Computed values

Crystal  Symmetry  System  Functional  Remark  Substitution energy E_sub [eV]
B2NiTi2  No. 127  Fe_Ni, 1 out of 8  MACE-MPA-0 (machine-learned potential)  -  -0.1
HfMoSb4  No. 8  As_Sb (next to 3 Hf and 2 Mo), 1 out of 32  PET-MAD-S 1.6 (machine-learned potential)  -  -0.3
Ga6Al2N3As5  P1  P substituting for N (site 2 of 3), 1 in 6  DFT (PBEsol)  -  0.2
MnAl6  Cmcm  Sb substituting for Al (site 1 of 3), 1 in 24  HSE06 hybrid DFT  -  0.9
RhTa4V3  No. 123  Mo_Ta, 1 out of 16  r2SCAN+SOC  doubtful: it includes the strain energy of another functional's geometry  0.1
anti-CdI2-type OTi2  -  B_O, 1 out of 9  DFT (PBEsol)  -  4.7
AsN2PV4  No. 187  O_N, 1 out of 8  DFT (PBEsol)  -  -0.4
ordered Cd0.4Zn0.6O  No. 166  Hg_Cd, 1 out of 8  r2SCAN+D4  -  2.2
rhombohedral AlLaO3  -  Na_La, 1 out of 8  r2SCAN meta-GGA  doubtful: it includes the strain energy of another functional's geometry  8.7
Sn3Ge3Se2Te4  P1  Ga substituting for Ge (site 3 of 3), 1 in 6  HSE06 hybrid DFT  doubtful: it includes the strain energy of another functional's geometry  -0.2
PuRu2Si2  I4/mmm  Hf substituting for Pu, 1 in 5  DFT (PBEsol)  -  0.1
Mo4TaW3  No. 47  vanadium at the Mo position (next to 8 W), 1 out of 16  DFT (PBEsol)  -  -0.3
LaSiZn  No. 187  Ag_Zn, 1 out of 8  r2SCAN+SOC  -  0.5
CaNi4O8  R-3m  F substituting for O (site 1 of 2), 1 in 16  DFT (PBEsol)  -  -1.0
H6HfK2  No. 189  Cs_K, 1 out of 12  WC  doubtful: it includes the strain energy of another functional's geometry  0.5
InMg5  No. 12  Zn_Mg (site 3 of 3), 1 out of 45  DFT (PBEsol)  -  0.1